DFT results

We ran r2SCAN meta-GGA on Ba2GaO3 (P63mc, no. 186) and found that its formation energy from the elements is -2.46 eV atom⁻¹.

When LiPb4MnTa5S11 (R3m, no. 160) is calculated with r²SCAN+rVV10, the formation energy from the elements is -1.09 eV atom⁻¹.

When layered perovskite Sr2MoO4 (I4/mmm, no. 139) is calculated with r2SCAN meta-GGA, the formation energy from the elements is -2.75 eV atom⁻¹.

We ran r2SCAN meta-GGA on Pt3Ge5 (P4/mmm, no. 123) and found that its formation energy from the elements is -0.08 eV atom⁻¹.

We ran r2SCAN meta-GGA on YCr (Pbcm, no. 57) and found that its formation energy from the elements is 0.05 eV atom⁻¹.

When MgVMo3N6 (P-6c2, no. 188) is calculated with DFT (PBEsol), the formation energy from the elements is -0.86 eV atom⁻¹.

We ran r2SCAN meta-GGA on Fe2Ni2Ir (C2/m) and found that its formation energy from the elements is -0.08 eV atom⁻¹.

We ran r²SCAN+rVV10 on InGaTe3 (Cm) and found that its formation energy from the elements is -0.39 eV atom⁻¹.